Computed values

amorphous Al2O3 with 7.2 OH per 100 Å² of surface, reaction O-H* + Si2H6 → O-SiH3* + SiH4, 1.11 nm² periodic slab model by HSE06-D3(BJ)//r²SCAN+rVV10 (remark: r2SCAN+rVV10 missed its lab check on barriers; one patch of a glass that a learned potential made; other bonds change too; the slab has a lower form) → apparent barrier (transition state vs. separated reactants) 0.14 eV
clean (110) facet of Mo, reaction HfCl4 → HfCl3* + Cl* at a full inhibitor layer of acetylacetone (enol) (bound by Hacac → C5H7O2* + ½ H2; 3.3 per nm²), less one molecule per cell,, 1.54 nm² periodic slab model by rev-vdW-DF2//r²SCAN+rVV10 (remark: not checked against measurements) → apparent barrier (transition state vs. separated reactants) -1.15 eV, activation barrier relative to the adsorbed state 0.10 eV, TS energy on the inhibited surface relative to that on the uninhibited surface, each at its best site 1.69 eV, energy change of reaction from isolated reactants to adsorbed products -1.35 eV
amorphous Si3N4 with surface densities of 4.3 NH2 and 4.3 NH per nm², reaction N-H* + RuCpEt(CO)2 → N-RuEt(CO)2* + CpH (RuCpEt(CO)2 = dicarbonyl(cyclopentadienyl)(ethyl)ruthenium) at a full inhibitor layer of acetic acid (bound by AcOH + NH2* → C2H3O2* + NH3; 4.3 per nm²), less one molecule per cell,, 1.16 nm² periodic slab model by optB88-vdW//r²SCAN+rVV10 (remark: not checked against measurements; its edge-sharing tetrahedra may be unusually reactive; one patch of a glass that a learned potential made; the slab has a lower form) → apparent barrier (transition state vs. separated reactants) 1.37 eV, activation barrier relative to the adsorbed state 2.40 eV, TS energy on the inhibited surface relative to that on the uninhibited surface, each at its best site 0.75 eV, energy change of reaction from isolated reactants to adsorbed products 0.81 eV, reaction energy including product desorption, relative to the separated reactants 1.22 eV
clean (0001) facet of Ru, reaction HfCp(NMe2)3 → C11H22HfN3* + H* (by C-H scission; HfCp(NMe2)3 = (cyclopentadienyl)tris(dimethylamido)hafnium) at a full inhibitor layer of N,N-dimethylaniline (bound by PhNMe2 → C8H10N* + ½ H2; 1.9 per nm²), less one molecule per cell,, 1.57 nm² periodic slab model by rev-vdW-DF2//r²SCAN+rVV10 (remark: not checked against measurements) → apparent barrier (transition state vs. separated reactants) -1.03 eV, activation barrier relative to the adsorbed state 0.09 eV, TS energy on the inhibited surface relative to that on the uninhibited surface, each at its best site 1.30 eV, energy change of reaction from isolated reactants to adsorbed products -1.80 eV